Calculated properties

Task: estimate the LDA result for Sn4PbZnSe6 (space group C2/m, No. 12) (remark: doubtful: it includes the strain energy of another functional's geometry).
Answer: ΔEf -0.39 eV/atom

Task: estimate the r²SCAN+D3(BJ) result for Mo3Se4Te2 (space group P3m1, No. 156).
Answer: ΔEf -0.57 eV/atom

Q: What does HSE06 give for Ca2LaYMg4Si4 (space group C2/m)?
A: The ΔEf is -0.44 eV/atom.

Q: What does TM give for pyrite-type PbO2 (space group Pa-3)?
A: The ΔEf is -0.95 eV/atom.
When PbO2 (β, P42/mnm) is measured, the formation enthalpy is -66.12 kcal/mol (298 K).

Task: estimate the RPA@r²SCAN result for AgInSeS (space group R3m).
Answer: ΔEf -0.51 eV/atom

Task: estimate the PET-MAD-S 1.6 (machine-learned potential) result for AuTePSe (space group R3m, No. 160).
Answer: ΔEf 0.19 eV/atom

Q: What does optB88-vdW give for Ba2Ca2Au4BiSb3 (space group Cm, No. 8) (remark: doubtful: it includes the strain energy of another functional's geometry)?
A: The ΔEf is -0.86 eV/atom.

Task: estimate the TPSS result for Na2AlBO4 (space group I-4, No. 82) (remark: doubtful: it includes the strain energy of another functional's geometry).
Answer: ΔEf -2.41 eV/atom